First-principles data

rhombohedral BaPd2Ge (R-3m, rhombohedral); DFT (PBEsol); electrical resistivity at 300 K 18.9 μΩ·cm